DFT results

DFT-r2SCAN predicts that a neutral tin vacancy in PtCuZn$_{3}$Sn$_{2}$ in P6$_{3}$/mmc (42-atom supercell) has a mean outward shift of the defect site's first shell of neighbours of -0.200 Å and a largest shift of a host atom of 0.647 Å.
DFT-r2SCAN gives a neutral Mo vacancy (site 1 of 3) in NbW6Mo5 in Immm (24-atom cell) a mean outward shift of the defect site's first shell of neighbours of -0.022 Å and a largest shift of a host atom of 0.027 Å.
DFT-r2SCAN gives a neutral S vacancy (next to 3 La) in BaLa2S4 in Cmcm (28-atom cell) a mean outward shift of the defect site's first shell of neighbours of 0.116 Å and a largest shift of a host atom of 0.179 Å.
DFT-r2SCAN gives a neutral Au vacancy in Sr2AuBi in P4/mmm (32-atom cell) a mean outward shift of the defect site's first shell of neighbours of 0.109 Å and a largest shift of a host atom of 0.347 Å.